Calculated properties

| Crystal | System | Theory | Remark | O K-edge absorption cross section at the 1st of 3 peaks [Mb] | Cross section at the 2nd of 3 maxima in the O K-edge NEXAFS [Mb] | O K-edge XANES intensity at the top of peak 3 of 3 (as a cross section) [Mb] |
|---|---|---|---|---|---|---|
| amorphous InGaZnO4 cooled from the melt at 3 K/ps | O atom (of a hydroxyl; neighbours In at 2.14 Å (which has 5 O), In at 2.25 Å (5 O); H at 0.979 Å; 0.98 Å from the defect) at interstitial H (charge +1; as a hydroxyl; nearest metals In at 2.6 Å, In at 2.6 Å, In at 2.6 Å, Zn at 2.7 Å and Zn at 3.0 Å), 1 eV broadening, energy scale calibrated to ZnO's measured peak | r²SCAN with half a core hole | not checked against measurements; a learned potential made the glass | 0.66 | 1.28 | 1.12 |